Compound  Symmetry  System  Functional  Remark  Result
AgCu₄  #12  -  MS1  doubtful: it includes the strain energy of another functional's geometry  heat of formation 0.07 eV per atom
Cd₃Hg₂Zn₃S₈  #156  neutral sulfur vacancy (site 3 of 8), 48-atom host supercell  HSE06 hybrid DFT  -  calculated widest gap in the density of states around EF 1.514 eV; calculated energy of the lowest unoccupied state relative to the highest occupied state 1.514 eV
Zr₄NbGa₃  #140  (1 0 1) slab, film thickness 7.0 Å  GGA-PBEsol  -  electronic DOS in a window of about ±0.2 eV centered on the Fermi energy 1.139 states/eV per atom
Ni6AuAg3In2  P3m1  neutral Ni vacancy (next to 2 Ag, 1 Au, 3 In and 4 Ni), 36-atom cell  HSE06 hybrid DFT  -  electronic DOS in a window of about ±0.4 eV centered on the Fermi energy 0.477 states/eV per atom